Computed values

Formula & Symmetry & System & Functional & Remark & Result \\
\hline
Bi4 O4 S1 Te1 & Cmmm, No. 65 & - & DFT (LDA) & doubtful: the gap is so narrow that the bands may be inverted & harmonic mean of the directional hole effective masses 0.463 m_0 \\
NaLiZn2I6 & Cm & - & PBEsol+D3 & doubtful & harmonic mean of the directional hole effective masses 1.193 m_0 \\
Bi1 Cd1 Li2 Mg1 Sb1 & Pmm2, No. 25 & - & DFT-r2SCAN & - & harmonic mean of the directional hole effective masses 0.143 m_0 \\
Al3 Ga1 Se6 & Cm, No. 8 & - & DFT (LDA) & - & harmonic mean of the directional hole effective masses 0.443 m_0; mixing energy relative to Ga$_2$Se$_3$ and Al$_2$Se$_3$ in the I41md structure 0.999 meV per atom \\
Mg2HgSSe2 & P3m1 & - & N12 & - & harmonic mean of the directional hole effective masses 0.279 m_0; VRH shear modulus G 17.00 GPa; Young's modulus E in the Hill approximation 45.84 GPa; elastic stiffness constant C$_{11}$ 79.04 GPa; elastic stiffness constant C$_{12}$ 38.76 GPa \\
F6 Fe1 In1 Pb1 & P3m1, No. 156 & - & DFT-PBEsol & - & harmonic mean of the directional hole effective masses 2.043 m_0; largest local spin magnetic moment μ$_{spin}$ 3.940 μB \\
B1 Cu1 S1 Se1 & I2$_1$2$_1$2$_1$, No. 24 & - & SG4 & - & harmonic mean of the directional hole effective masses 0.574 m_0 \\
O2 Sn1 Zn1 & P6$_3$mc, No. 186 & - & r²SCAN+rVV10 & - & harmonic mean of the directional hole effective masses 0.805 m_0 \\
Cl5 Cs1 Mg2 & C2, No. 5 & - & DFT-HSE06 & doubtful & harmonic mean of the directional hole effective masses 4.434 m_0 \\
SrNiSeO6 & P312 & - & r²SCAN+rVV10 & - & harmonic mean of the directional hole effective masses 2.736 m_0 \\
Al1 Ga2 N4 Sc1 & Amm2, No. 38 & - & DFT (LDA) & - & harmonic mean of the directional hole effective masses 1.682 m_0 \\
Ca1 O2 S2 Sr3 & Cmmm, No. 65 & - & MS-PBEl & - & harmonic mean of the directional hole effective masses 1.023 m_0 \\
Hf1 O3 Zn1 & R$\bar{3}$, No. 148 & - & SCAN+rVV10 & doubtful: the cell isn't fully relaxed & harmonic mean of the directional hole effective masses 1.566 m_0 \\
Ba1 In2 P2 & R$\bar{3}$m, No. 166 & - & DFT-r2SCAN & - & harmonic mean of the directional hole effective masses 0.116 m_0 \\
Cu1 Ga3 P2 Te2 & P$\bar{4}$m2, No. 115 & - & WC & doubtful: the gap is so narrow that the bands may be inverted & harmonic mean of the directional hole effective masses 0.122 m_0 \\
Cd2 Mg1 S3 & P3m1, No. 156 & +3.6% biaxial strain in the (0001) plane, other dimensions held & WC & - & harmonic mean of the directional hole effective masses 0.457 m_0 \\
Pb5 S6 Sr1 & C2/m, No. 12 & - & DFT-r2SCAN & - & harmonic mean of the directional hole effective masses 0.334 m_0 \\
S1 Sc4 Se1 Te4 & Pm, No. 6 & - & DFT (LDA) & - & harmonic mean of the directional hole effective masses 0.235 m_0 \\
As2 Pb1 Te4 & R$\bar{3}$m, No. 166 & - & r²SCAN+rVV10 & - & harmonic mean of the directional hole effective masses 0.193 m_0 \\
Mg2 O7 Sr1 Zr2 & Imm2, No. 44 & - & r²SCAN+D3(BJ) & - & harmonic mean of the directional hole effective masses 1.638 m_0 \\
Ac1 Rb1 Se1 Te1 & R3m, No. 160 & - & DFT-r2SCAN & - & harmonic mean of the directional hole effective masses 0.618 m_0 \\
Ca2 S1 Se4 Zn3 & R3m, No. 160 & - & LDA+U & - & harmonic mean of the directional hole effective masses 0.485 m_0 \\
Ba1 Cl6 Cs2 Sr1 & P4/m, No. 83 & - & DFT (LDA) & doubtful & harmonic mean of the directional hole effective masses 2.553 m_0 \\
Ba1 Bi1 K1 & F$\bar{4}$3m, No. 216 & - & r²SCAN-L & doubtful & harmonic mean of the directional hole effective masses 1.164 m_0 \\
B1 Li1 O3 Zn1 & P$\bar{1}$, No. 2 & - & DFT-r2SCAN & doubtful & harmonic mean of the directional hole effective masses 2.645 m_0 \\
Cs2KLaI6 & Fm-3m & - & SG4 & doubtful & harmonic mean of the directional hole effective masses 1.404 m_0 \\
Au2 In2 S1 Se3 & Pm, No. 6 & - & PBEsol+D3(BJ) & doubtful: it relaxed to a cell whose proportions differ from the given one's by over 8% & harmonic mean of the directional hole effective masses 0.342 m_0 \\
Al1 As7 Ga3 In3 & R3m, No. 160 & - & DFT-r2SCAN & - & harmonic mean of the directional hole effective masses 0.086 m_0 \\
S1 Te3 Zn4 & P3m1, No. 156 & - & DFT (LDA) & - & harmonic mean of the directional hole effective masses 0.216 m_0 \\
S1 Se2 Te1 Zn4 & I$\bar{4}$2m, No. 121 & - & DFT-r2SCAN & - & harmonic mean of the directional hole effective masses 0.335 m_0 \\
aluminum vanadate (AlVO$_4$) & C2/m, No. 12 & - & LDA+U & doubtful & harmonic mean of the directional hole effective masses 4.103 m_0 \\
CsHF2 & R-3m & - & r²SCAN+rVV10+SOC & - & harmonic mean of the directional hole effective masses 3.486 m_0 \\